Al₃InP₄ [P4̄m2] was studied in DFT (PBEsol), where its calculated widest gap near the Fermi level equals 1.434 eV and its calculated gap between filled and empty levels equals 1.434 eV.
SnSi₃O₈ [Immm] was studied in DFT (PBEsol), where its bulk modulus equals 256 GPa.
Sb substituting for Se in CuAl2Se4 [P-42m] (1 in 16) was studied in DFT (PBEsol), where its substitution energy equals 1.31 eV.
A B substitutional on C (B_C) (site 5 of 6) in NbTaHfC₃ [P3m1] (1-in-24 replacement) was studied in DFT (r2SCAN), where its density of states within about 0.4 eV of the Fermi level equals 0.359 states/eV per atom.
an OsScCa₂O₆(010) slab [P2₁/c] (slab thickness = 5.6 Å) was studied in hybrid DFT (HSE06) (remark: not the ground state), where its net moment equals 0.30 μB per atom.
A two-dimensional (2D) nanosheet of Sn₂TiS₂Se₄ [C2/m] (1 ML) was studied in rVV10, where its work function equals 5.94 eV.
Within hybrid DFT (HSE06), a Cr₂MoW₃(101) slab [P4/mmm] (slab thickness = 11.6 Å) is found to have a calculated band gap of 0.00 eV.
MnCs₂Br₆ [Fm3̄m] was studied in PBEsol+DMFT, where its calculated band gap equals 1.25 eV.
an In₂PtRhBa(100) slab [P4/nmm] (slab thickness = 4.6 Å) was studied in PET-OMat-S (machine-learned potential), where its surface energy equals 0.63 J/m².
A F substitutional on O (F_O) (site 2 of 3) in Ir₃Ba₂O₈ [C2/m] (1-in-16 replacement) was studied in DFT (PBEsol) (remark: doubtful: the average over energy may be far from the value at the Fermi level itself, and can even change the other way), where its density of states within about 0.4 eV of the Fermi level equals 0.409 states/eV per atom.
PdCsTe [C2/m] was studied in DFT (PBEsol), where its density of states within about 0.2 eV of the Fermi level equals 0.407 states/eV per atom, its shear modulus (Hill average) equals 7.39 GPa, its Young's modulus (Hill average) equals 18.78 GPa, its Poisson's ratio (Hill average) equals 0.271, its longitudinal speed of sound in a polycrystal equals 1.997 km/s and its transverse speed of sound in a polycrystal equals 1.120 km/s.
Within hybrid DFT (HSE06), the (100) surface of ZrTi3N4 [I4/mmm] (8.6 Å film) is found to have a work function of 2.26 eV.
Within DFT-LDA, an Ag substitutional on Pt (Ag_Pt) (site 3 of 5) in CuNi₃Pt₁₂ [P4/mmm] (8.33% Ag substitution) (remark: doubtful) is found to have a net spin moment of the cell of 2.322 μB.
Within r2SCAN-L, SnMnSb₂O₈ [Cmmm] (remark: not the ground state) is found to have a density of states within about 0.4 eV of the Fermi level of 0.167 states/eV per atom, a spin polarisation near the Fermi level of 84.37 % and a largest spin moment on one atom of 4.348 μB.
Within DFT (r2SCAN), a neutral Ga vacancy defect (v_Ga) in Ga₄W [Im3̄m] (40-atom simulation cell) (remark: doubtful: the moment doesn't fit the electron count, so bands are partly filled on this k-mesh) is found to have a calculated gap between filled and empty levels of 0.000 eV.
Within DFT (PBEsol), Au substituting for Zn in Mg5ZnO6 [P4/mmm] (1 in 4) (remark: doubtful) is found to have a net spin moment of the cell of 0.375 μB and a largest spin moment on one atom of 0.166 μB.